Calculated properties

r2SCAN gives SbAs2Se6 (space group C2/c, #15) a formation enthalpy of -0.04 eV atom⁻¹.

r2SCAN gives PtIr2 (space group P-3m1, #164) a current spin polarization (I_maj − I_min)/(I_maj + I_min) of 0.00 %, a lowest plasma frequency ωp along any direction of 7.26 eV, a maximum plasma frequency over all directions of 8.65 eV, a resistivity scaling figure of merit ρ0 × λ of 4.7 10⁻¹⁶ Ω m², a ρλ along the best axis of 4.3 10⁻¹⁶ Ω m² and a product of bulk resistivity and mean free path along the least favourable axis of 5.7 10⁻¹⁶ Ω m².

r2SCAN predicts that Cu3Ca2 (space group Cmce, #64) has a formation enthalpy of -0.10 eV atom⁻¹.

HSE06 predicts that Ga7ScMg8Ag16F56 (space group C2/m, #12) has a calculated VBM–CBM gap of 3.84 eV.

HSEsol predicts that Ga7Ag8YTe8S8 (space group P1, #1) has a cell volume per atom of 25.5 Å^3/atom.

r2SCAN gives Nb2Ti2SiC3(10-12) surface (space group P63/mmc, #194) an E_vac − EF of 3.85 eV.

r2SCAN gives RuNi23Co8 (space group P4/mmm, #123) a volumetric mass density of 9.28 g/cc, an energy above the convex hull of competing phases of 40 meV per atom, a cohesive energy per atom of 4.70 eV atom⁻¹ and a DOS at EF of 0.96 per eV per atom.

r2SCAN predicts that In2Ag2Te3S (space group C2, #5) has a cell volume per atom of 31.4 Å^3/atom.

r2SCAN+rVV10 gives Bi3Sr7O2 (space group I4/mmm, #139) a cell volume per atom of 29.6 Å^3/atom.

r2SCAN predicts that H in an interstitial position (H_i) in NbHfC (space group Pmn21, #31) has a binding energy (BE) of one additional H atom of 0.56 eV, a ΔV on adding one H atom of -0.5 Å³ and a change in total cell magnetisation on addition of one hydrogen atom of 0.00 μB.

r2SCAN gives MnRb2Te2(010) surface (space group Ibam, #72) an ionization potential (IP) of 3.65 eV.

r2SCAN+rVV10 gives Hg7WAs16 (space group P1, #1) (remark: the magnetic order is undecided) a magnetization M of 0.00 μB/atom.

RPBE gives Cu2Ce2As3O(001) surface (space group P4/nmm, #129) (slab: large) a RPBE ΔE_ads(*O) of -1.327 eV.

r2SCAN predicts that the (10-17) surface of KMg2Cd2As3 (space group R-3m) has a specific surface energy of 0.50 J/m2.

r2SCAN+rVV10 predicts that AlTa3(001) surface (space group Cmcm, #63) has a specific surface energy of 2.73 J/m2.

r2SCAN gives Sn3Ti2(110) surface (space group Cmce, #64) a specific surface energy of 1.11 J/m2.

r2SCAN gives Ca2Si5N8(11-1) surface (space group Cc, #9) (remark: may be polar) a specific surface energy of 2.17 J/m2.

HSE06 predicts that Ruddlesden-Popper Ba2ZrO4 (space group I4/mmm) has a calculated smallest direct band-gap energy Eg,dir of 4.79 eV and a calculated Eg^SOC of 4.60 eV.

r2SCAN predicts that orthorhombic TiY2O5 (space group Pnma, #62) has a compression modulus of 148 GPa.

r2SCAN+U gives Mo16Y15PrO48 (space group Cm, #8) a shear modulus of 71 GPa and a Young's modulus E of 189 GPa.

r2SCAN gives Ir2Sc2O7(110) surface (space group Fd-3m, #227) a specific surface energy of 1.77 J/m2.

r2SCAN predicts that FeHoC2 (space group Amm2, #38) has a volumetric mass density of 8.39 g/cc, an energy above the convex hull of competing phases of 26 meV per atom and a DOS at EF of 0.37 per eV per atom.

band alignment (HSE06, as a correction to r2SCAN+rVV10) gives BeHgTe2(110) surface (space group I-42d, #122) (against: CdTe) a ΔEc relative to CdTe (HSE06) of 0.64 eV, a HSE06 VBO for holes coming from CdTe of -0.33 eV and a HSE06 limiting barrier height for carriers from CdTe of -0.33 eV.

r2SCAN gives Sc2LaSe4 (space group Cmcm, #63) a volumetric mass density of 5.32 g/cc, an energy above the convex hull of competing phases of 8 meV per atom, a cohesive energy per atom of 5.25 eV atom⁻¹ and a DOS at EF of 0.38 per eV per atom.

r2SCAN+rVV10 predicts that α-Al2BaGe2 has a shear modulus of 40 GPa and a Young's modulus E of 97 GPa.

r2SCAN predicts that the (110) surface of Ti4NiAg (space group P4/mmm) (no spin) has a specific surface energy of 2.08 J/m2.

r2SCAN gives Fe4Al3Ge (space group P4/mmm) a largest local moment of 2.17 μB, a net magnetization of 0.00 T, an absolute spin polarisation at the Fermi level of 0.00 % and a lowest energy among non-FM spin configurations, referenced to FM of -26 meV per magnetic atom.

PBEsol predicts that the (112) surface of Nb4CoSi (space group P4/mcc) (no spin) has a specific surface energy of 2.70 J/m2.

r2SCAN predicts that ZrHf3N(110) surface (space group Cm, #8) has a specific surface energy of 2.16 J/m2.

r2SCAN+rVV10 predicts that GaMgAgSe3(011) surface (space group C2221, #20) has a specific surface energy of 0.53 J/m2.

r2SCAN+rVV10 predicts that BiPtTe (space group P213) has a magnetization M of 0.00 μB/atom.

r2SCAN gives Ru3WSi2(102) surface (space group P4/mmm, #123) an E_vac − EF of 4.65 eV.